Computed values

formula; symmetry; case; theory; result
Ca5B3O9F; Cm; +0.75% uniaxial strain along [010]; r²SCAN; "maximum distance from F to its first-shell neighbors 2.460 angstrom; average strain perpendicular to the loading direction -0.196 %"
SnZnCu2S3Se; P1, no. 1; uniaxial strain ∥ [010]: -1%; r2SCANh; calculated minimum direct energy gap 1.029 eV